Simulation summary

AuPbAs (P3m1) by rMS-RPBEl => volume 24.3 Å³/atom
LaAgSi (I41md), (001) in-plane biaxial strain of +2.4% by r²SCAN => volume 24.5 Å³/atom